DFT results

## Ni5Sc (P6/mmm)
r2SCAN results
rms displacement at 298 K (Sc, c): 0.124 Å
rms displacement at 298 K (Sc, perpendicular to c): 0.081 Å
rms displacement at 298 K (Ni, c): 0.065 Å
rms displacement at 298 K (Ni, perpendicular to c): 0.080 Å

## Ba2CO3F2 (Pbcn)
r2SCAN results
rms displacement at 298 K (Ba, a): 0.095 Å
rms displacement at 298 K (Ba, b): 0.088 Å
rms displacement at 298 K (Ba, c): 0.100 Å
rms displacement at 298 K (C, a): 0.101 Å
rms displacement at 298 K (C, b): 0.089 Å
rms displacement at 298 K (C, c): 0.102 Å

## NiPO4 (Pnma)
r2SCAN+U results
rms displacement at 298 K (O, a): 0.081 Å
rms displacement at 298 K (O, b): 0.089 Å
rms displacement at 298 K (O, c): 0.080 Å

## AlTa4C3 MAX phase
r2SCAN results
rms displacement at 298 K (Ta, c): 0.049 Å
rms displacement at 298 K (Ta, perpendicular to c): 0.048 Å
rms displacement at 298 K (Al, c): 0.058 Å
rms displacement at 298 K (Al, perpendicular to c): 0.092 Å
rms displacement at 298 K (C, c): 0.058 Å
rms displacement at 298 K (C, perpendicular to c): 0.056 Å

## Pd2BaP2 (P4/mmm)
r2SCAN results
rms displacement at 298 K (Ba, c): 0.106 Å
rms displacement at 298 K (Ba, perpendicular to c): 0.102 Å
rms displacement at 298 K (Pd, c): 0.127 Å
rms displacement at 298 K (Pd, perpendicular to c): 0.097 Å
rms displacement at 298 K (P, c): 0.095 Å
rms displacement at 298 K (P, perpendicular to c): 0.092 Å

## MgSrBaS3 (Pnma)
r2SCAN+rVV10 results
rms displacement at 298 K (Mg, a): 0.093 Å
rms displacement at 298 K (Mg, b): 0.095 Å
rms displacement at 298 K (Mg, c): 0.099 Å
rms displacement at 298 K (S, a): 0.097 Å
rms displacement at 298 K (S, b): 0.100 Å
rms displacement at 298 K (S, c): 0.101 Å

## CrGaBiO6 (P4_2nm)
r2SCAN results
rms displacement at 298 K (O, c): 0.068 Å
rms displacement at 298 K (O, perpendicular to c): 0.080 Å

## HgAs2O6 (P-31m)
r2SCAN results
rms displacement at 298 K (Hg, c): 0.075 Å
rms displacement at 298 K (Hg, perpendicular to c): 0.093 Å
rms displacement at 298 K (As, c): 0.077 Å
rms displacement at 298 K (As, perpendicular to c): 0.061 Å
rms displacement at 298 K (O, c): 0.088 Å
rms displacement at 298 K (O, perpendicular to c): 0.078 Å